1. rhombohedral Mn3CrMo2 in No. 166: LDA (remark: doubtful: it includes the strain energy of another functional's geometry) E_form -0.05 eV atom⁻¹
2. CuSbTe2 in Cmmm: WC E_form 0.12 eV atom⁻¹